First-principles data

rev-vdW-DF2 predicts that (CH3)3CNH2(ads) → CH3C(CH2)(CH3)NH2(ads) + H(ads) on Ru(0001) at a C2H5 precoverage of 4.9 nm⁻² (slab cell with a surface area of 1.02 nm²) (remark: this method missed its lab check on clean surfaces' barriers; the layer rearranges into a higher form than its reference, and a lower one may exist; the layer has a lower arrangement that the search missed; the search may have missed a lower arrangement of the layer) has an activation barrier from the adsorbed reactant of 0.72 eV.
optB88-vdW//rev-vdW-DF2 gives the reaction Al(acac)Cl2* → Al(acac)Cl* + Cl* on Al-terminated NiAl(100) (acac: acetylacetonate) (remark: the same calculation in rev-vdW-DF2 missed its lab check; an adsorbate has partly split) an activation barrier from the adsorbed reactant of 0.07 eV.